Simulation summary

| Compound | Space group | Case | lab value | Theory | Remark | Result |
|---|---|---|---|---|---|---|
| MgNb$_2$Be$_2$Ge$_2$ | Immm, orthorhombic | - | - | DFT (PBEsol) | - | volume 15 Å³/atom |
| RbCuMg$_3$Te$_4$ | Pm, monoclinic | - | - | HSEsol | - | formation energy -0.9 eV/atom |
| ZrTi$_2$ | P6/mmm, hexagonal | - | - | r2SCAN, from the Fermi surface | - | ⟨ω$_p$⟩ 2.63 eV |
| K$_2$MoO$_4$ (potassium orthomolybdate) | C2/m, monoclinic | - | - | r2SCAN+rVV10 | - | magnetic moment 0.0 μB per atom |
| zinc-blende gallium monophosphide | F$\bar{4}$3m, cubic | - | - | MPB, on r2SCAN with the gap of HSE06 | the shortest wavelength that was tried | lower wavelength bound of a waveguide's anomalous-dispersion regime 622 nm |
| La$_2$Bi$_{12}$O$_{14}$(TeO$_3$)$_4$TeSe$_2$ (100) | Fmm2, orthorhombic | - | - | r2SCAN+rVV10 | - | ionization potential (IP) 4.0 eV |
| NbSbO$_5$ | Cmcm, orthorhombic | - | - | hybrid DFT (HSE06) | - | HSE06 lattice thermal conductivity in the a direction at 300 K from the phonon BTE 17.51 W/m·K; phononic thermal conductivity κ$_{ph}$ parallel to the crystallographic b axis at 300 K from the BTE at the HSE06 level 10.72 W/m·K; HSE06 lattice thermal conductivity κ$_{lat}$ in the c direction at 300 K from the phonon Boltzmann equation 33.05 W/m·K; κ-weighted median phonon MFP (HSE06, BTE, 300 K) 41.9 nm; Tr(κ$_L$)/3 of the isotope-pure crystal at 300 K from the phonon Boltzmann equation with HSE06 20.48 W/m·K; HSE06-BTE ratio of four-phonon to total scattering for heat-conducting modes at T = 300 K 8.0 % |
| Ti$_2$CN | P4/mmm, tetragonal | - | - | DFT (r2SCAN) | - | volume 10 Å³/atom |
| LiBeSiAsSe$_2$ | C222$_1$, orthorhombic | bands: hse06, direction: fastest, kelvin: 300, field: 100, length: 50 | - | ensemble Monte Carlo (on r2SCAN's valleys corrected by HSE06) | with couplings borrowed from higher states | maximum electron drift velocity 1.32 10⁷ cm/s; field required for 90% of maximum electron velocity 82 kV/cm; threshold field E$_{th}$ for peak electron velocity 120 kV/cm; relative decrease in electron velocity between the peak-velocity field and twice that field 22 %; drift velocity of electrons in an electric field of 100 kV/cm 1.29 10⁷ cm/s; ensemble-averaged electron energy at a field strength of 100 kV/cm 0.124 eV |
| GaSe | Pnnm | - | GaSe (phase not stated): electronic permittivity = 7.443 (high frequency) | r2SCAN with independent particles and HSE06's gap | - | difference in optical absorption threshold between polarizations 0.41 eV; ion-clamped dielectric constant within the independent-particle approximation (IPA) 9.85; maximum theoretical power conversion efficiency (PCE) of a solar absorber layer 500 nm thick 13.7 %; abs. coeff. (589 nm) 0.00 per μm |
| Lu$_3$B$_3$N | P$\bar{3}$m1, trigonal | - | - | DFT (r2SCAN) | - | calculated electronic band gap 0.0 eV |
| Cu$_9$Cd$_3$SnSb$_3$S$_{13}$ | R3c, rhombohedral | - | - | hybrid DFT (HSE06) | - | calculated electronic band gap 2.1 eV |
| Cu$_2$CdSiS$_4$ | I$\bar{4}$2m, tetragonal | temperature: 600, doping: 21 | - | DFT (r2SCAN) | - | n-type PF_best/PF_worst at 600 K and the optimal doping for the best axis 1.3; N$_v$*K* (p = 10²¹ cm⁻³, T = 600 K) 4.0; best-to-worst-axis S²σ ratio at 600 K, at the hole concentration that maximizes the best-axis S²σ 2.0 |
| Tl$_2$Ti$_2$O$_7$ | C2/m, monoclinic | - | - | Meep, on r2SCAN with the gap of HSE06 | - | wire-grid polarizer extinction ratio at 248 nm 16.6 dB; wire grid polarizer transmission (248 nm) 58 % |
| CuTe (cupric telluride) | P4/nmm, tetragonal | - | - | r2SCAN+D4 | - | B$_0$ 33 GPa |
| Cs3NaPd2C4 | Cm | - | - | DFT (r2SCAN) | - | magnetic moment 0.0 μB per atom |